Computed values

Crystal & Case & Functional & Remark & Result \\
\hline
Σ21 (111) twist grain boundary in fcc Ir & - & RPBE & the same calculation in r2SCAN missed its lab check & GB energy 0.820 J m-2 \\
(120) twin boundary of C54-type TiSi2 & with a the shortest axis and c the longest & RPBE & not checked against measurements; a lower structure may exist & GB energy 1.135 J m-2 \\
Σ25 (710)[001] symmetric tilt grain boundary in β-Sn & - & r2SCAN & this method missed its lab check; r2SCAN puts another bulk phase lower; a lower structure may exist; sensitive to the k-points; may depend on the cell's size; the boundary is a wide layer & GB energy 0.247 J m-2; grain boundary expansion (excess volume per unit area) 0.11 angstrom \\
Σ31 (7-32)[11-2] symmetric tilt grain boundary in diamond-cubic Si & - & r2SCAN & not checked against measurements; may depend on the cell's size & GB energy 0.806 J m-2; grain boundary expansion (excess volume per unit area) 0.20 angstrom \\
Σ9 (221)[1-10] symmetric tilt grain boundary in rock-salt MgO & - & HSE06 & not checked against measurements & GB energy 2.241 J m-2 \\
asymmetric Σ3 [1-10] tilt boundary joining the (77-2) and (1 1 10) planes of two body-centred cubic tantalum grains & - & PBEsol & the same calculation in r2SCAN missed its lab check & GB energy 1.103 J m-2 \\
sigma-3 [1-10] tilt boundary joining the (55-4) plane of one bcc Nb grain to the (-1-18) plane of the other & - & r2SCAN & this method missed its lab check & GB energy 0.588 J m-2; V_exc per unit area 0.07 angstrom \\
64° (8 -9 1 12)/(3 2 -5 -18) asymmetric GB in hcp Ru & - & RPBE & not checked against measurements & GB energy 1.92 J m-2 \\